{"formula": "Sn2TeS", "sg": "P4/mmm, No. 123", "xc": "r2SCAN", "remark": "doubtful", "energy of mixing from SnTe and SnS in the Fm-3m structure [meV/atom]": 87.69}